Computed values

compound  functional  normal stiffness [GPa/nm]  shear stiffness [GPa/nm]  gap between the layers' outermost nuclei [Å]
bilayer ZnIn2S4 (group 160)  r2SCAN+rVV10  47.6  14.7  2.934